Computed values

Q: What does r²SCAN give for Ba2VO4 (space group I4/mmm)?
A: The magnetization M is 0.00 Bohr magnetons per atom.

Q: What does the learned potential PET-MAD, at its own relaxed structure and not DFT's give for BaCd2F6 (space group P63/mcm)?
A: The volume after relaxation with a machine learning potential is 18.35 A^3/atom, the MLIP formation energy (MLIP-relaxed structures) is -3.007 eV/atom and the MLIP energy above competing phases (MLIP-relaxed structures) is 73 meV/atom.

Task: estimate the r²SCAN result for AlCd2SbO6 (space group P21/c).
Answer: enthalpy of formation -1.91 eV/atom

Task: estimate the HSE result for BaCu2S4 (space group P42/mnm).
Answer: calculated lowest direct bandgap 1.09 eV

Q: What does r²SCAN give for the Fe-Ga compound FeGa2 (space group I4/mmm)?
A: The maximum spin polarization of the current over all directions is 0.0 %, the maximum altermagnetic spin splitting is 0.00 eV, the mean altermagnetic band splitting is 0.000 eV and the energy by which the lowest altermagnetic ordering is favored over its best non-AM competitor is -194.0 meV per magnetic atom.

Task: estimate the r²SCAN result for sodium vanadium nitride (NaVN2) (space group Pna21).
Answer: magnetization M 0.00 Bohr magnetons per atom

Q: What does an optimally tuned hybrid (PBE-based, with a spin-orbit correction) give for GeSiO4 (space group I-4)?
A: The calculated lowest direct band gap minus fundamental band gap from the optimally tuned hybrid is 0.05 eV.

Task: estimate the GGA-PBE result for rhodium telluride (Rh9Te) (space group P4/nmm) (non-spin-polarized).
Answer: atomic volume 16.3 A^3/atom

Task: estimate the r²SCAN+rVV10 result for AuPb2Br3F2 (space group Cmcm).
Answer: atomic volume 23.9 A^3/atom

Task: estimate the GGA-PBE result for lithium beryllium silicide (Li6BeSi2) (space group R-3m).
Answer: ρ 1.27 g/cm3, E_hull (compound itself excluded from the hull) 57 meV/atom, energy of cohesion 2.68 eV/atom and total DOS at the Fermi energy 0.26 per eV per atom

Q: What does r²SCAN give for chromium technetium fluoride (CrTcF8) (space group C2/c)?
A: The highest magnetic moment on any atom is 1.69 Bohr magnetons, the Js is 0.00 T and the energy of the lowest non-ferromagnetic order relative to the ferromagnetic state is -9 meV per magnetic atom.

Q: What does r²SCAN give for rubidium strontium osmium oxide (RbSrOsO4) (space group P4/nmm)?
A: The atomic volume is 14.7 A^3/atom.

Task: estimate the r²SCAN result for Ag2Ni5O12 (space group P-1).
Answer: calculated band gap Eg 0.00 eV

Task: estimate the r²SCAN+rVV10 result for manganese iron sulfide (Mn5Fe2S8) (space group I-4m2).
Answer: ρ 3.44 g/cm3, E_hull (compound itself excluded from the hull) 42 meV/atom and energy of cohesion 4.33 eV/atom

Q: What does GGA-PBEsol give for cobalt chromium telluride (CoCrTe) (space group F-43m)?
A: The enthalpy of formation is 0.11 eV/atom.

Task: estimate the r²SCAN result for silver copper oxide (Ag2Cu7O8) (space group P2/m).
Answer: enthalpy of formation -0.60 eV/atom